PaIr<sub>3</sub> (space group P4/mmm, no. 123), neutral antisite protactinium on the iridium sublattice (site 2 of 2), +2.4% biaxial strain in the (001) plane, 32-atom supercell by r2SCAN => DOS near E<sub>F</sub> (about ±0.4 eV) 0.582 states/eV per atom
(11-20) PtCoOSe surface (space group R3m, no. 160), film thickness 9.2 Å by PBE (remark: doubtful: it includes the strain energy of another functional's geometry) => surface energy σ 0.5 J/m2
(11-20) CuPt-ordered InP<sub>0.5</sub>As<sub>0.5</sub> surface, film thickness 6.3 Å by HSE06 => calculated minimum direct band gap 1.477 eV
W5Mo3 (space group C2/m) by PBEsol => DOS near E<sub>F</sub> (about ±0.4 eV) 0.531 states/eV per atom
(010) SnSi<sub>2</sub> surface (space group Imm2, no. 44), H-passivated thin film, t = 18.6 Å by WC (remark: doubtful: it includes the strain energy of another functional's geometry) => surface energy referenced to the bulk and molecular H<sub>2</sub> 0.234 J/m2
(0001) α-Ga<sub>2</sub>O<sub>3</sub> surface (space group R-3c, no. 167), film thickness 4.5 Å by LDA => conduction band minimum below the vacuum level 4.1 eV [experimental value: Ga2O3 (C2/m): electron affinity 4 eV]
24R-SiC, silicon-site indium (site 7 of 8), 12.5% In doping by RPBE (remark: doubtful) => net spin magnetic moment per cell 0.217 Bohr magnetons, largest atomic spin magnetic moment 0.190 Bohr magnetons
ordered GaTe<sub>0.5</sub>Se<sub>0.25</sub>S<sub>0.25</sub> (space group P3m1, no. 156), neutral selenium vacancy (site 1 of 2), 48-site supercell by PBE+D3(BJ) => average displacement of first-nearest-neighbor atoms away from the defect site -0.397 Å, largest host-atom relaxation distance 0.397 Å